{"compound": "YCuZn", "space_group": "P-62m", "method": "DFT (r2SCAN)", "energy of formation [eV/atom]": -0.34}
{"compound": "Cs2SeOF4", "space_group": "Cmcm", "method": "DFT (r2SCAN)", "energy of formation [eV/atom]": -2.29}
{"compound": "CsCuHgSe₂", "space_group": "#67", "method": "r²SCAN+rVV10", "energy of formation [eV/atom]": -0.62}
{"compound": "Zr3CN2", "space_group": "C2/c", "method": "DFT (r2SCAN)", "energy of formation [eV/atom]": -1.68}
{"compound": "AgScSnSe₃", "space_group": "#63", "method": "DFT (r2SCAN)", "energy of formation [eV/atom]": -0.96}
{"compound": "YNiCuGa2", "space_group": "I-4m2", "method": "DFT (r2SCAN)", "energy of formation [eV/atom]": -0.52}
{"compound": "Ni2AgSi4", "space_group": "R-3m", "method": "DFT (r2SCAN)", "energy of formation [eV/atom]": -0.24}
{"compound": "Y₆Rh₂Zn", "space_group": "#71", "method": "DFT (r2SCAN)", "energy of formation [eV/atom]": -0.52}
{"compound": "NbPt₂Cu", "space_group": "#59", "method": "DFT (r2SCAN)", "energy of formation [eV/atom]": -0.60}
{"compound": "MoFeRh₂", "space_group": "#139", "method": "DFT (r2SCAN)", "energy of formation [eV/atom]": -0.16}
{"compound": "Ba₂NiSn₃", "space_group": "#69", "method": "DFT (r2SCAN)", "energy of formation [eV/atom]": -0.58}
{"compound": "orthorhombic dysprosium barium copper oxide", "method": "DFT (r2SCAN)", "energy of formation [eV/atom]": -2.07}
{"compound": "MoMnAlC", "space_group": "P-3m1", "method": "DFT (r2SCAN)", "energy of formation [eV/atom]": -0.19}
{"compound": "Rb₃Cu₅O₄", "space_group": "#14", "method": "DFT (r2SCAN)", "energy of formation [eV/atom]": -0.94}
{"compound": "Rb₃Tl₂O₄", "space_group": "#15", "method": "DFT (r2SCAN)", "energy of formation [eV/atom]": -1.07}
{"compound": "TiFeAl", "space_group": "Pnma", "method": "DFT (r2SCAN)", "energy of formation [eV/atom]": -0.29}
{"compound": "CeTaO4Br", "space_group": "C2/m", "method": "DFT (r2SCAN)", "energy of formation [eV/atom]": -2.98}
{"compound": "LaAuIn", "space_group": "#44", "method": "DFT (r2SCAN)", "energy of formation [eV/atom]": -0.85}
{"compound": "Mn5Ti3O16", "space_group": "Cm", "method": "r²SCAN+U", "energy of formation [eV/atom]": -2.30}
{"compound": "copper(II) oxide (CuO)", "space_group": "#87", "method": "DFT (r2SCAN)", "energy of formation [eV/atom]": -0.69, "measured": "CuO (C2/c): formation enthalpy -37.1 kcal/mol (298 K)"}
{"compound": "Rb₂HgCdCl₆", "space_group": "#87", "method": "r²SCAN+rVV10", "energy of formation [eV/atom]": -1.63}
{"compound": "CaPb₂PuO₆", "space_group": "#14", "method": "DFT (r2SCAN)", "energy of formation [eV/atom]": -2.26}
{"compound": "Y₂Co₄Ge₃P", "space_group": "#99", "method": "DFT (r2SCAN)", "energy of formation [eV/atom]": -0.68}
{"compound": "C₁₀H₁₀N₆O", "space_group": "#15", "method": "r²SCAN+rVV10", "energy of formation [eV/atom]": -0.05}